Q: What does r2SCAN+rVV10//rev-vdW-DF2 give for the reaction CH3CH* + O* → CH3C* + OH* on the Ru(10-11) surface (remark: the same calculation in rev-vdW-DF2 missed its lab check)?
A: The activation energy relative to the separately adsorbed reactants is 1.07 eV.